Computed values

Compound; System; Method; Remark; ¹⁷O quadrupolar coupling constant C_Q [MHz]
amorphous InGaZnO₄ generated with a cooling rate of 270 K/ps; "O atom (bonded to 2 In, 1 Ga and 1 Zn; 2.61 Å from the defect) at an O vacancy holding two H (charge 0; as two H on metals; the missing O was bonded to 2 Ga and 1 Zn; nearest metals Zn at 1.8 Å, Ga at 2.0 Å, Ga at 2.2 Å, In at 3.6 Å and Zn at 3.7 Å)"; HSE06 on r2SCAN geometries; "such values missed their lab check; a learned potential made the glass; includes a lasting rearrangement of the glass"; 2.69